Computed values

Within r²SCAN, the point defect Pt_Ge⁰ (site 1 of 2) in triclinic PtGe₂ (P1̄) (Ge-rich limit, 36-atom supercell) is found to have a formation energy of 1.8 eV.

Within PET-OMat-S (machine-learned potential), the point defect Nb_Si in A15 Cr₃Si (site fraction 1/8) is found to have a substitution energy of 2.8 eV.

Within HSE06, cubic InIr₃B (Pm3̄m) is found to have a density of states within about 0.4 eV of the Fermi level of 0.319 states/eV per atom.

The point defect V_Ga⁰ (next to 4 Sb) in monoclinic Ga₇P₃As₂Sb₂ (Cm) (pure-element reservoirs, 42-atom supercell) was studied in optPBE-vdW (remark: doubtful: it includes the strain energy of another functional's geometry), where its formation energy equals 0.0 eV.

orthorhombic Co₇Rh₃ (Amm2) was studied in LDA, where its magnetic moment equals 1.3 μB/atom.

orthorhombic Pt₂WGe₃ (Pmc2₁) was studied in HSE12s, where its theoretical band gap equals 0.0 eV.

Within PBEsol, rhombohedral In₂NiGeO₆ (R3) is found to have a largest spin moment on one atom of 1.557 μB.

The (1 0 0) facet of tetragonal Ga₄Cu₄Sr (I4/m) (8.3 Å slab) was studied in HISS, where its theoretical band gap equals 0.0 eV.

The point defect V_La⁰ in tetragonal RhRu₃La₂Ge₄ (P4̄m2) (pure-element reservoirs, 30-atom supercell) was studied in LDA (remark: doubtful: it includes the strain energy of another functional's geometry), where its formation energy equals 4.9 eV.

Within LDA, Mg2NiAg (Fm-3m) is found to have a density of states within about 0.4 eV of the Fermi level of 0.401 states/eV per atom.

Within SG4, a neutral Te vacancy in Cd4S3Te (P-4m2) (32-atom cell) is found to have a theoretical widest gap near the Fermi level of 0.829 eV and a theoretical gap between filled and empty levels of 0.829 eV.

Within HSE06, Mn substituting for Ge in Cu2ZnGeTe4 (I-42m) (1 in 4) (remark: doubtful: the moment doesn't fit the electron count, so bands are partly filled on this k-mesh) is found to have a theoretical gap between filled and empty levels of 0.000 eV, a net spin moment of the cell of 3.75 μB and a largest spin moment on one atom of 4.491 μB.

Within HSE06, tetragonal TaZr₄N₄ (I4/m) (remark: doubtful: it includes the strain energy of another functional's geometry) is found to have a formation energy of -1.6 eV/atom.

The (0 0 1) facet of tetragonal Y₂MgSe₃ (I4/mmm) (8.6 Å slab) was studied in HSE12s, where its work function equals 2.1 eV.

The point defect Ta_Hf in tetragonal AgPd₂Hf (P4/mmm) (site fraction 1/8) was studied in MS-B86bl (remark: doubtful: it includes the strain energy of another functional's geometry), where its substitution energy equals 1.6 eV.

The (100) surface of Pt4ZnAl3 (I4/mmm) (6.0 Å film) was studied in PBEsol, where its work function equals 4.8 eV.

Within HSE12, the (0 1 0) facet of monoclinic ordered CuTe₀.₅Se₁.₅ (Cc) (11.4 Å slab) is found to have an electron affinity of 4.3 eV.

Within PBEsol, the (112̄0) facet of trigonal Pb₃SSe₂ (P3̄m1) (4.3 Å slab) is found to have a surface energy of 0.3 J/m2.

Within TASK, the (0 1 0) facet of monoclinic InAgMgSe₃ (Cm) (4.2 Å slab) is found to have a theoretical smallest direct gap of 2.846 eV.

Within HSE12s, a (0001) film of Rh2Co (about 13 Å thick ({111} on the underlying cubic axes)) is found to have a magnetic moment of 1.7 μB/atom.

tetragonal Zn₅NiTi₂ (I4/mmm) was studied in PBEsol+DMFT, where its largest lasting moment of a d shell in the paramagnet equals 0.412 μB, its largest instantaneous moment of a d shell equals 1.754 μB and its mass enhancement of the quasiparticles equals 1.394.

The point defect Cu_Al⁰ (next to 5 Cu and 1 Ru) in monoclinic Al₅Cu₄Ru (Cm) (pure-element reservoirs, 30-atom supercell) was studied in PBEsol (remark: doubtful: a label or description may not fit the structure that was computed), where its formation energy equals 0.7 eV.

Within PBEsol+DMFT, alpha-VSr₂O₄ (I4/mmm) is found to have a largest lasting moment of a d shell in the paramagnet of 0.695 μB and a largest instantaneous moment of a d shell of 1.578 μB.

The (0 0 1) facet of monoclinic ZnAuPd₃ (C2/c) (9.0 Å slab) was studied in SG4, where its density of states within about 0.2 eV of the Fermi level equals 0.575 states/eV per atom.

Within r²SCAN+SOC, the point defect Cu_Ru (site 2 of 3) in monoclinic Al₇Rh₂Ru₅ (P2/m) (site fraction 1/10) (remark: doubtful: it includes the strain energy of another functional's geometry) is found to have a substitution energy of 0.2 eV.

Within PBEsol, the (1 0 0) facet of tetragonal Ga₂NiRuLa (P4/nmm) (6.5 Å slab) is found to have a surface energy of 1.5 J/m2.

Within HSEsol, the (112̄0) facet of trigonal CuNb₂CS₂ (P3m1) (8.3 Å slab) (remark: doubtful: it includes the strain energy of another functional's geometry) is found to have a surface energy of 1.6 J/m2.

The (0 0 1) facet of cubic ordered Si₀.₅Sn₀.₅ (I2₁3) (3.6 Å layer with hydrogen surface passivation) was studied in r²SCAN+SOC (remark: doubtful: it includes the strain energy of another functional's geometry), where its surface energy relative to the bulk and H2 molecules equals 0.057 J/m².

rhombohedral Al₂HfSc₄ (R3̄m) was studied in HSE06 (remark: doubtful: it includes the strain energy of another functional's geometry), where its formation energy equals -0.3 eV/atom.

The (11-20) surface of Zr4InGeN2 (P-6m2) (8.1 Å film) was studied in r²SCAN, where its density of states within about 0.2 eV of the Fermi level equals 0.512 states/eV per atom.

The (0 1 0) facet of monoclinic La₂Se₃ (P2₁/m) (10.6 Å slab) was studied in r²SCAN, where its electron affinity equals 4.0 eV.

Within LDA, orthorhombic AgScSe₂ (P2₁2₁2₁) is found to have a theoretical smallest direct gap of 0.757 eV.